DFT results

According to r2SCAN+U, BaCr3(BO3)4 [R32] has a log moment slope with log volume of 0.44 and a hydrostatic bulk modulus of 157 GPa.

According to r²SCAN, La3CoSiS7 [P63] has a log moment slope with log volume of -0.02 and a hydrostatic bulk modulus of 67.0 GPa.

According to r²SCAN, GaZnNi6 [#123] has a log moment slope with log volume of 0.92 and a hydrostatic bulk modulus of 198 GPa.

At the r²SCAN level, Ga6Cr2Hf3 [#59] shows a log moment slope with log volume of 1.27 and a hydrostatic bulk modulus of 111 GPa.

According to r2SCAN+rVV10, CrBaC [#129] has a log moment slope with log volume of 0.84 and a hydrostatic bulk modulus of 41.8 GPa.

According to r²SCAN, ScCo6P4 [P-6m2] has a log moment slope with log volume of 2.38 and a hydrostatic bulk modulus of 216 GPa.

At the r²SCAN level, GdCu [Pm-3m] shows a log moment slope with log volume of 0.06 and a hydrostatic bulk modulus of 71.2 GPa.

At the r²SCAN level, CoNb2B2 [#71] shows a log moment slope with log volume of 6.73 and a hydrostatic bulk modulus of 257 GPa.

According to r²SCAN, Zr8Ni3Ag [P4/mmm] has a log moment slope with log volume of 5.76 and a hydrostatic bulk modulus of 119 GPa.

At the r²SCAN level, Mn3NiAs4 [P2/m] shows a log moment slope with log volume of 0.98 and a hydrostatic bulk modulus of 61.3 GPa.

At the r²SCAN level, Pb3AgLa5 [#193] shows a log moment slope with log volume of 0.13 and a hydrostatic bulk modulus of 49.2 GPa.

According to r²SCAN, Hf2MnSi2 [C2/m] has a log moment slope with log volume of 2.43 and a hydrostatic bulk modulus of 138 GPa.

At the r2SCAN+rVV10 level, Ta2MnS5 [#63] shows a log moment slope with log volume of 0.60 and a hydrostatic bulk modulus of 28.2 GPa.

According to r²SCAN, La3Mn2N5 [Immm] has a log moment slope with log volume of 0.59 and a hydrostatic bulk modulus of 147 GPa.

At the r²SCAN level, Ru3FeTa4 [#139] shows a log moment slope with log volume of 1.93 and a hydrostatic bulk modulus of 254 GPa.

At the r²SCAN level, CrWLa2C3 [#8] shows a log moment slope with log volume of 3.37 and a hydrostatic bulk modulus of 115 GPa.

According to r2SCAN+rVV10, Nb3Te2Se4 [#156] has a log moment slope with log volume of 1.08 and a hydrostatic bulk modulus of 30.6 GPa.

According to r²SCAN, AgZrTiS4 [Imm2] has a log moment slope with log volume of 1.49 and a hydrostatic bulk modulus of 78.2 GPa.

According to r²SCAN, Ni3Pt4Al [I4/mmm] has a log moment slope with log volume of 1.08 and a hydrostatic bulk modulus of 228 GPa.

According to r2SCAN+rVV10, Y5PdTe4 [I4/m] has a log moment slope with log volume of 4.56 and a hydrostatic bulk modulus of 61.0 GPa.

At the r²SCAN level, CuNiFe2 [#47] shows a log moment slope with log volume of 0.44 and a hydrostatic bulk modulus of 181 GPa.

At the r²SCAN level, Pt4Pd3Ni [#12] shows a log moment slope with log volume of 2.56 and a hydrostatic bulk modulus of 220 GPa.

At the r²SCAN level, Ni9NbMg2 [#123] shows a log moment slope with log volume of 0.75 and a hydrostatic bulk modulus of 171 GPa.

According to r²SCAN, BiPd6Fe [#225] has a log moment slope with log volume of 0.15 and a hydrostatic bulk modulus of 162 GPa.

According to r²SCAN, CrMnCoGa [F-43m] has a log moment slope with log volume of 0.96 and a hydrostatic bulk modulus of 124 GPa.

At the r2SCAN+U level, Mn4CoO8 [#12] shows a log moment slope with log volume of 0.19 and a hydrostatic bulk modulus of 96.0 GPa.

At the r²SCAN level, Pt4Pd5Fe4 [#87] shows a log moment slope with log volume of 0.20 and a hydrostatic bulk modulus of 204 GPa.

At the r²SCAN level, Ir9Rh2Fe [#123] shows a log moment slope with log volume of 0.89 and a hydrostatic bulk modulus of 336 GPa.

At the r²SCAN level, Ga4Fe4La3 [#217] shows a log moment slope with log volume of 0.68 and a hydrostatic bulk modulus of 74.4 GPa.

According to r²SCAN, In3RuSc4 [#123] has a log moment slope with log volume of 0.38 and a hydrostatic bulk modulus of 83.2 GPa.

At the r²SCAN level, ZnMo4V5 [#123] shows a log moment slope with log volume of 11.3 and a hydrostatic bulk modulus of 194 GPa.

At the r²SCAN level, Nb2Fe3Si [P63/mmc] shows a log moment slope with log volume of 1.94 and a hydrostatic bulk modulus of 179 GPa.